Calculated properties

non-crystalline HfO2 with 6.7 surface OH groups per square nanometer, reaction O-[C5H10F3Si]* + Hf(NMe2)4 → O-Hf(NMe2)3* + [C5H10F3Si]NMe2 (Hf(NMe2)4 = tetrakis(dimethylamido)hafnium) at a full inhibitor layer of (dimethylamino)dimethyl(3,3,3-trifluoropropyl)silane (bound by SiMe2(C2H4CF3)(NMe2) + H* → SiC5H10F3* + C2H7N; 1.7 per nm²), slab cell with a surface area of 1.19 nm² by ωB97M-V//r2SCAN+rVV10 (remark: not checked against measurements; an unconfirmed saddle; one patch of a glass that a learned potential made; other bonds change too) => transition-state energy (relative to the separated reactants) 0.38 eV, activation barrier (from the adsorbed state) 1.28 eV
alpha-cristobalite SiO2(101) with a surface Cl concentration of 4.9 atoms nm⁻², RuO4 adsorbed, slab cell with a surface area of 1.63 nm² by rev-vdW-DF2//r2SCAN+rVV10 (remark: not checked against measurements) => molecular adsorption energy (negative if bound) -0.28 eV
clean TiN(100), reaction MoCl5 → MoCl4* + Cl* at a full inhibitor layer of octylphosphonic acid (bound by OctPO3H2 → PC8H18O3* + ½ H2; 5.0 per nm²), less one molecule per cell,, 10 Pa gas pressure, 1.78 nm² cell by transition-state theory on optB88-vdW//r2SCAN+rVV10 (remark: not checked against measurements; a product has no bond to the surface, and might desorb; an unconfirmed saddle; each molecule is taken to wait as the bound ion; the adsorbed precursor is ionized, so this holds only at about one per cell; the product can fall back, so it assumes a further step that takes 1 s; with estimated vibrations) => log10 of the net rate per site in s⁻¹, ignoring competing reactions (250 °C) 0.5, log10 of the net rate per site in s⁻¹, ignoring competing reactions (400 °C) -1.7, log10 of the net rate per site in s⁻¹, ignoring competing reactions (550 °C) -4.1
β-Si3N4(0001) with 6.0 Si-H/nm² and 6.0 NH/nm², reaction Si-H* + Ru(EtCp)2 → Si-Ru(EtCp)* + EtCpH (Ru(EtCp)2 = bis(ethylcyclopentadienyl)ruthenium), 10 Pa gas pressure, 1.50 nm² cell by transition-state theory on r2SCAN+rVV10 (remark: this method missed its lab check on sticking probabilities) => log10 of the net rate per site in s⁻¹, ignoring competing reactions (150 °C) -24.4, log10 of the net rate per site in s⁻¹, ignoring competing reactions (250 °C) -19.9, log10 of the net rate per site in s⁻¹, ignoring competing reactions (350 °C) -16.8, log10 of the net rate per site in s⁻¹, ignoring competing reactions (450 °C) -14.6
wz-CoO(0001) with 5.7 bridging OH nm⁻², as a model of the native oxide on cobalt, tetrakis(dimethylamido)hafnium adsorbed on a full inhibitor layer of (dimethylamino)trimethylsilane (bound by SiMe3(NMe2) + H* → SiC3H9* + C2H7N; 2.8 per nm²), slab cell with a surface area of 1.40 nm² by HSE06-D3(BJ)//r2SCAN+rVV10 (remark: not checked against measurements) => molecular adsorption energy (negative if bound) -0.64 eV
amorphous WO3 with 4.1 OH per nm² (a model of tungsten's native oxide), carrying the product of Ru(PhEt)(Et-chd) → Ru(PhEt)* + Et-chd, reaction Ru(PhEt)* + H2 → Ru(H2)* + PhEt, 1.46 nm² cell, gas at 10 Pa by transition-state theory on r2SCAN+rVV10 (remark: not checked against measurements; a lower path may exist; a spin crossing wasn't calculated; one patch of a glass that a learned potential made; the adsorbed product is no minimum; the precursor's own reaction is doubtful; the products lie above the transition state; the saddle covers only an earlier part of the step) => log10 of the net rate per site in s⁻¹, ignoring competing reactions (150 °C) -17.8, log10 of the net rate per site in s⁻¹, ignoring competing reactions (250 °C) -12.8, log10 of the net rate per site in s⁻¹, ignoring competing reactions (350 °C) -9.4, log10 of the net rate per site in s⁻¹, ignoring competing reactions (450 °C) -7.1
clean Ru(0001), bis(cyclopentadienyl)cobalt adsorbed on a full inhibitor layer of aniline (bound by aniline → C6H6N* + ½ H2; 1.9 per nm²), slab cell with a surface area of 1.57 nm² by r2SCAN+rVV10 (remark: not checked against measurements) => molecular adsorption energy (negative if bound) -1.00 eV
amorphous MoO3 with 4.1 OH per nm² (a model of molybdenum's native oxide), tricarbonyl(trimethylenemethane)ruthenium adsorbed on a full inhibitor layer of butanethiol (bound by BuSH + OH* → C4H9S* + H2O; 4.1 per nm²), less one molecule per cell,, 1.46 nm² cell by r2SCAN+rVV10 (remark: one patch of a glass that a learned potential made) => shortest distance from the molecule's H to an inhibitor's S 2.81 Å, height of the precursor's Ru above the undisturbed layer's top heavy atom -1.0 Å, net Bader charge of the adsorbed molecule -0.01 e
hydroxyl-covered hexagonal La2O3(0001) (OH coverage 10.0 nm⁻²), tricarbonyl(trimethylenemethane)ruthenium adsorbed on a full inhibitor layer of butanethiol (bound by BuSH + OH* → C4H9S* + H2O; 5.8 per nm²), less one molecule per cell,, 10 Pa gas pressure, 1.20 nm² cell by transition-state theory on rev-vdW-DF2//r2SCAN+rVV10 (remark: not checked against measurements; the slab has a lower form; the surface has many forms, and lower ones may exist; with estimated vibrations) => log10 of the equilibrium fractional coverage by the intact molecule, ignoring reactions (250 °C) -8.9
bare Cu(111), HfCl4 adsorbed on a full inhibitor layer of benzoic acid (bound by PhCOOH → C7H5O2* + ½ H2; 5.4 per nm²), 1.48 nm² cell by rev-vdW-DF2//r2SCAN+rVV10 (remark: not checked against measurements) => molecular adsorption energy (negative if bound) -0.34 eV
O-MoOCl3*-bearing amorphous Ta2O5 surface with 4.7 OH per nm², made by O-H* + MoOCl4 → O-MoOCl3* + HCl, H2 adsorbed, 10 Pa gas pressure, 1.27 nm² cell by transition-state theory on optB88-vdW//r2SCAN+rVV10 (remark: not checked against measurements; one patch of a glass that a learned potential made; the precursor's own reaction is doubtful; the slab has a lower form) => log10 of the equilibrium fractional coverage by the intact molecule, ignoring reactions (250 °C) -7.6
bare C54-phase TiSi2(001), reaction HfCp(OMe)3 → C8H13HfO3* + H* (by C-H scission; HfCp(OMe)3 = (cyclopentadienyl)trimethoxohafnium), slab cell with a surface area of 1.57 nm² by r2SCAN+rVV10 (remark: other bonds change too; the slab has a lower form) => Bader charge of the reacting Ti atom at the transition state 1.37 e, Bader charge of the reacting C atom at the transition state -0.45 e, Bader charge of the reacting H atom at the transition state -0.14 e
hydroxylated rutile SnO2(110) with terminal and bridging OH at 4.7 and 4.7 per nm² respectively, reaction O-H* + MoO2Cl2 → O-MoOCl2(OH)*, slab cell with a surface area of 1.29 nm² by rev-vdW-DF2//r2SCAN+rVV10 (remark: r2SCAN+rVV10 missed its lab check on barriers; a lower path may exist; other bonds change too; sensitive to the slab's thickness) => activation barrier (from the adsorbed state) 0.42 eV, transition-state energy (relative to the separated reactants) -0.26 eV
clean W(110), reaction [C4H9S]* + WCl5 → Cl* + [C4H9S]WCl4 at a full inhibitor layer of butanethiol (bound by BuSH → C4H9S* + ½ H2; 6.1 per nm²), slab cell with a surface area of 1.48 nm² by r2SCAN+rVV10 (remark: an inhibitor lifts off the surface, over an unknown barrier; includes a rearrangement of the surface) => Bader charge of the reacting S atom at the transition state -0.41 e, Bader charge of the reacting Cl atom at the transition state -0.66 e
Si0.5Ge0.5(100)-2×1 surface with one hydrogen atom bonded to each end of every dimer, reaction Ge-H* + MoO2Cl2 → Ge-(MoO2Cl2·H)*, 10 Pa gas pressure, 1.22 nm² cell by transition-state theory on r2SCAN+rVV10 (remark: this method missed its lab check on sticking probabilities; one random arrangement of the alloy; the product can fall back, so it assumes a further step that takes 1 s; with estimated vibrations) => log10 of the net rate per site in s⁻¹, ignoring competing reactions (150 °C) -12.2, log10 of the net rate per site in s⁻¹, ignoring competing reactions (250 °C) -12.4, log10 of the net rate per site in s⁻¹, ignoring competing reactions (350 °C) -12.6, log10 of the net rate per site in s⁻¹, ignoring competing reactions (450 °C) -12.7
Mo(110)-(2×1)-O (0.5 ML, threefold hollow sites), HfCl4 adsorbed on a full inhibitor layer of (dimethylamino)trimethylsilane (bound by SiMe3(NMe2) → SiC3H9* + C2H6N*; 1.1 per nm²), slab cell with a surface area of 1.82 nm² by rev-vdW-DF2//r2SCAN+rVV10 (remark: not checked against measurements) => molecular adsorption energy (negative if bound) -1.08 eV